Calculated properties

hydroxylated m-ZrO2(-111) slab with 4.5 bridge-bonded OH per nm² of surface, surface Zr atom (bonded to 6 O, and to I of the adsorbate; 1.5 Å below the adsorbate-free surface's top heavy atom; one of 2 alike) beside intact adsorbed HfI4, surface coverage 0.75 nm⁻²; r2SCAN ΔSCF on r2SCAN+rVV10 geometries (remark: its lab check passed, but had no case like this; a bond of the surface opens; less sure for a transition metal in a compound); core-level Zr 3d5/2 binding-energy shift (relative to the substrate's own line): 0.07 eV; initial-state part of the Zr 3d5/2 shift (relative to the substrate's own line): 0.13 eV; final-state (screening) part of the Zr 3d5/2 shift (relative to the substrate's own line): -0.06 eV